First-principles data

Cs2LiTlBr6 (Fm-3m)
functional: r2SCAN + spin-orbit coupling
valence spin splitting: 0.00 meV
valence spin splitting coefficient α: 0.00 eV Å
conduction spin splitting: 0.00 meV
conduction spin splitting coefficient α: 0.00 eV Å

orthorhombic Ag1 La1 Se1 Sr1 Te2 (Cmcm)
functional: HSE06
computed least direct gap: 1.96 eV
computed band gap with spin-orbit coupling: 1.43 eV
computed least direct gap with spin-orbit coupling: 1.80 eV

monoclinic Co1 Mn1 P2 (P2<sub>1</sub>/m)
functional: r²SCAN
volume: 12 Å³ per atom

monoclinic Ca5 Ge4 (C2/m)
functional: r²SCAN
elastic constant (C44): 42.8 GPa
elastic constant (C55): 39.1 GPa
elastic constant (C66): 39.2 GPa
elastic constant (C15): -6.5 GPa
elastic constant (C25): 5.4 GPa
elastic constant (C35): -19.1 GPa

monoclinic K2 Pa1 S6 U2 (C2/m)
functional: r2SCAN+rVV10
electron mass (along b): 0.57 m_e
electron mass (at 6° from a): 0.66 m_e
electron mass (at 6° from the normal to the ab plane): 1.2 m_e

wurtz-stannite Li<sub>2</sub>CdSnS<sub>4</sub>
functional: r²SCAN
band centre from the valence band top (filled shells, S 3p): -1.53 eV

cubic Al2 Ni1 Pt1 (Fm-3m)
functional: r²SCAN
states at Fermi level with spin-orbit coupling: 0.37 per eV per atom
cohesive energy with spin-orbit coupling: 5.07 eV/atom

cubic Fe1 Ga1 Ir1 Ti1 (F-43m)
functional: r²SCAN
mean electron mass: 1.80 electron masses